Calculated properties

- a-Al₂O₃ (7.2 OH/nm²), reaction O-H* + Mo(NtBu)2(NMe2)2 → O-Mo(NtBu)2(NMe2)* + HNMe2 (Mo(NtBu)2(NMe2)2 = bis(tert-butylimido)bis(dimethylamido)molybdenum) at a full inhibitor layer of bis(dimethylamino)dimethylsilane (bound by SiMe2(NMe2)2 + H* → SiC4H12N* + C2H7N; 1.8 per nm²), 1.11 nm² surface unit cell: optB88-vdW//r2SCAN+rVV10 (remark: not checked against measurements; one patch of a glass that a learned potential made; the slab has a lower form) adsorbed-product state energy with respect to the isolated reactants -0.31 eV
- adlayer of Me-amd on Sc/Si-terminated ScSi(010) (axes c < a < b), 1.16 nm² cell, Me-amd: N,N'-dimethylacetamidinate: RPBE//rev-vdW-DF2 (remark: not checked against measurements; a forced packing, past saturation) Ē_f per adsorbate (θ = 4.3 nm⁻², zero of energy: CH₄(g), NH₃(g), H₂(g)) 5.33 eV